DFT results

Ca$_{2}$PbZrO$_{6}$ (R3, no. 146); DFT (r2SCAN); effective mass of conduction electrons within the a–b plane: 0.79 m_0; electron m* (∥ c): 0.71 m_0
C$_{12}$H$_{7}$BrCl$_{2}$O$_{3}$S (P-1, no. 2); hybrid DFT (HSE06); calculated E$_{g}$: 4.30 eV
MgCoIr (Imma); DFT (r2SCAN); plasma frequency: 4.75 eV; rms electron group velocity at E$_{F}$: 5.16 ×10⁵ m/s; electrical resistivity times electron MFP: 12.1 ×10⁻¹⁶ Ω m²; smallest intraband plasma frequency: 3.94 eV; maximum plasma energy ħω_p: 5.23 eV; resistivity scaling figure of merit ρλ for the best axis: 10.2 ×10⁻¹⁶ Ω m²
Y$_{3}$PtAg$_{2}$In$_{3}$ (P-62m, no. 189); DFT (r2SCAN); R at λ = 450 nm: 47 %; R at λ = 550 nm: 48 %; R at λ = 633 nm: 54 %; R at λ = 650 nm: 55 %
La$_{3}$Co$_{2}$Sn$_{3}$ (C2/m, no. 12); DFT (r2SCAN); plasma frequency: 1.78 eV; rms electron group velocity at E$_{F}$: 2.56 ×10⁵ m/s; electrical resistivity times electron MFP: 43.1 ×10⁻¹⁶ Ω m²; smallest intraband plasma frequency: 1.47 eV; maximum plasma energy ħω_p: 2.00 eV; resistivity scaling figure of merit ρλ for the best axis: 35.5 ×10⁻¹⁶ Ω m²
Sr$_{3}$InAs$_{3}$ (Pnma, no. 62); r²SCAN+rVV10; mean atomic volume: 29.2 Å3/atom
Co$_{2}$Ge$_{3}$ (C2/c, no. 15); DFT (r2SCAN); DOS(E$_{F}$): 0.34 per eV per atom
ZrRuB$_{4}$ (Cmmm, no. 65); DFT (r2SCAN); imaginary dielectric function ε$_{2}$ (interband only) at 3 eV: 17; imaginary dielectric function ε$_{2}$ (interband only) at 5 eV: 10